Calculated properties

PdRuMoO6 (P312, No. 149)
functional: DFT (r2SCAN)
net magnetic moment: 0.00 μB/atom

AgTaSb2Te6 (P-1, No. 2), non-spin-polarized
functional: r2SCAN+rVV10
volume: 29.5 Å³/atom